Within HSE06, a vacancy–lanthanum defect pair (V_O–La_Zr) in m-zirconium(IV) oxide (charge 0, spin 1/2, on the O site with 3 Zr at a mean 2.09 Å, about C1 symmetry, nucleus: Zr with 6 O at 2.07 to 2.17 Å, 3.6 Å from the atom with the most spin) (remark: hardly checked against measurements for such a metal; the orbital term is left out, and may be large; the isotropic part lacks core polarization) is found to have a ⁹¹Zr anisotropic hyperfine coupling constant b (A∥ = a + 2b) of -12.9 MHz.